When the Zn_Al defect in Al₆Ge₅ (R-3c) (1 in 24) is calculated with PBEsol+D3(BJ) (remark: doubtful: it includes the strain energy of another functional's geometry), the substitution energy E_sub is 0.36 eV.